Calculated properties

Crystal  Symmetry  Case  Theory  Density of states within about 0.4 eV of the Fermi energy [states/eV per atom]
hexagonal BaPd6Si4  P-6m2  neutral Si-site vacancy (8-fold site), 33 atoms per supercell  r2SCAN+D3(BJ)+SOC  0.382